Simulation summary

According to PBEsol at r²SCAN's lattice, Cl on As's site in zinc-blende GaAs (F-43m) (charge 0, C2v symmetry) has a ⟨d(Cl–Ga)⟩ (defect Cl, 2 neighbors, 64-site cell, 1 k-point) of 2.415 Å.